Simulation summary

ωB97M-V/SMD//B3LYP-D4 run on the aqueous cleavage of the Ge-O bond of Ge(OH)2F-OGe(OH)3 (a cluster model of GeO2) by HCl, 3 further explicit waters, etchant at 1 mol/L, its parts already together, associative path (remark: this method missed its lab check) finished: electronic energy of the post-reaction complex with respect to the separated reactants = -69.9 kJ mol⁻¹
ωB97M-V/SMD//B3LYP-D4 run on aqueous Ge-Si scission with HF2⁻ as the etching species (Ge(SiH3)(OH)2-SiH3 cluster for SiGe), 3 additional explicit water molecules, 1 M etchant, associative mechanism (remark: this method missed its lab check) finished: electronic energy of the post-reaction complex with respect to the separated reactants = -92.2 kJ mol⁻¹
ωB97M-V/SMD//B3LYP-D4 run on Si–N bond cleavage by aqueous HF2⁻ in the silicon nitride cluster model SiH(OH)2-NHSiH3, 3 additional explicit water molecules, 1 M etchant, associative mechanism (remark: this method missed its lab check) finished: electronic energy of the post-reaction complex with respect to the separated reactants = -89.4 kJ mol⁻¹
ωB97M-V/SMD//B3LYP-D4 run on aqueous cleavage of the Ge-N bond of Ge(OH)3-NHGeH3 (a cluster model of germanium oxynitride) by acid hydrolysis with H3O⁺, 3 additional explicit water molecules, 1 M etchant, associative mechanism (remark: this method missed its lab check) finished: electronic energy of the post-reaction complex with respect to the separated reactants = -118.8 kJ mol⁻¹
ωB97M-V/SMD//B3LYP-D4 run on the aqueous cleavage of the Si-O bond of Si-OH at a corner of the cube Si8O12, whose other corners bear H (a cluster model of SiO2) by HF with H3O⁺, 3 further explicit waters, etchant at 1 mol/L, its parts already together, associative path (remark: this method missed its lab check) finished: electronic energy of the post-reaction complex with respect to the separated reactants = -52.8 kJ mol⁻¹
ωB97M-V/SMD//B3LYP-D4 run on aqueous cleavage of the Hf-O bond of Hf(OH)3-OTi(OH)3 (a cluster model of doped or mixed HfO2) by H2O2 (keeping its O-O bond), explicit solvation by 3 further H2O, 1 mol dm⁻³ etchant, mechanism in which the metal first coordinates the new ligand (remark: this method missed its lab check; includes the metal's uptake of water; the metal may hold too few waters; forms with a further bridge, which can be much lower, were left out) finished: electronic energy of the post-reaction complex with respect to the separated reactants = -85.1 kJ mol⁻¹
ωB97M-V/SMD//B3LYP-D4 run on the aqueous cleavage of the Si-Ge bond of Si(OSiH3)2(GeH3)-GeH3 (a cluster model of SiGe under its native oxide) by HF, 3 further explicit waters, etchant at 1 mol/L, associative path (remark: this method missed its lab check) finished: electronic energy of the post-reaction complex with respect to the separated reactants = -132.0 kJ mol⁻¹
ωB97M-V/SMD//B3LYP-D4 run on Hf(OH)3-NH2 + HF2⁻ reaction in water (Hf–N cleavage, cluster model of an oxidized Hf nitride surface), explicit solvation by 3 further H2O, 1 mol dm⁻³ etchant, mechanism in which the metal first coordinates the new ligand (remark: this method missed its lab check; includes the metal's uptake of water; the metal may hold too few waters) finished: electronic energy of the post-reaction complex with respect to the separated reactants = -248.4 kJ mol⁻¹
ωB97M-V/SMD//B3LYP-D4 run on Si-H bond cleavage in Si(GeH3)3-H (SiGe cluster model) by aqueous OH⁻, 3 additional explicit water molecules, 1 M etchant, associative mechanism (remark: this method missed its lab check) finished: electronic energy of the post-reaction complex with respect to the separated reactants = -89.8 kJ mol⁻¹
ωB97M-V/SMD//B3LYP-D4 run on aqueous cleavage of the Ge-Ge bond of Ge(OGeH3)3-GeH3 (a cluster model of germanium under its native oxide) by OH⁻, 3 additional explicit water molecules, 1 M etchant, associative mechanism (remark: this method missed its lab check) finished: electronic energy of the post-reaction complex with respect to the separated reactants = -63.5 kJ mol⁻¹
ωB97M-V/SMD//B3LYP-D4 run on the aqueous cleavage of the Si-N bond of Si(SiH3)(NH2)2-NHSiH3 (a cluster model of silicon-rich nitride) by H3PO4, 3 further explicit waters, etchant at 1 mol/L, associative path (remark: this method missed its lab check) finished: electronic energy of the post-reaction complex with respect to the separated reactants = -104.7 kJ mol⁻¹
ωB97M-V/SMD//B3LYP-D4 run on the aqueous cleavage of the Si-Si bond of Si(OH)3-SiH3 (a cluster model of silicon) by F⁻ with NH4⁺, 3 further explicit waters, etchant at 1 mol/L, its parts already together, associative path (remark: this method missed its lab check) finished: electronic energy of the post-reaction complex with respect to the separated reactants = -145.2 kJ mol⁻¹